First-principles data

crystal  space group  system  functional  result
monoclinic ZrO2  P21/c  F on O's site next to a vacancy of O, charge +1, on the O site with 4 Zr at 2.15 to 2.27 Å and the O site with 3 Zr at 2.05 to 2.16 Å, atom: O with 4 Zr at 2.13 to 2.33 Å, 2.6 Å from the defect  r²SCAN  Bader charge of O (ground state) -1.37 e; change in the Bader charge of O (from the perfect crystal) -0.01 e
IGZO  P2/m, monoclinic  defect pair of tin substituting for gallium and nitrogen substituting for oxygen, 0 charge state, Ga and Zn arranged in ordered rows, O site with distances O–Ga 1.88–2.15 Å (×2) and O–Zn 1.97 Å (×2)  r²SCAN  Bader charge of O (mean over 2 atoms 3.5 Å from the defect's centre) -1.30 e; Bader charge of Zn (mean over 2 atoms 3.6 Å from the defect's centre) 1.33 e; Bader charge of O (one atom 3.9 Å from the defect's centre) -1.31 e; Bader charge of O (mean over 2 atoms 4.0 Å from the defect's centre) -1.28 e; Bader charge of In (one atom 4.6 Å from the defect's centre) 1.94 e; Bader charge of O (mean over 2 atoms 4.6 Å from the defect's centre) -1.28 e